Ti5Pt3 in P-4m2 | r²SCAN | lattice constant a: 4.966 Å | lattice constant c: 5.067 Å | density: 10.96 g/cm³ | mean distance to the nearest neighbour: 2.539 Å
hexagonal Zn3V in P63/mmc | r²SCAN | net magnetic moment: 0.00 μB per atom
MgNbCo2 in Fm-3m | LDA (remark: doubtful) | formation energy: -0.11 eV per atom
rhombohedral Pb2AlLiO6 in R3 | HSE06 | calculated smallest direct gap: 2.078 eV